DFT results

alpha-Al2O3 in R-3c, Ca on Al's site next to interstitial H, charge +1, spin 1/2, about C1 symmetry, nucleus: Al with 6 O at 1.79 to 2.03 Å, 2.01 Å from the atom with the most spin | HSE06 | ²⁷Al quadrupolar coupling constant: 5.07 MHz | asymmetry parameter η: 0.65 | Voronoi atomic spin population ρ: -0.007 electrons | atomic s spin population ρs (PAW sphere): -0.002 electrons | site-projected net spin of p character (PAW sphere): -0.003 electrons | d-projected spin magnetization within the atom's PAW sphere: -0.002 electrons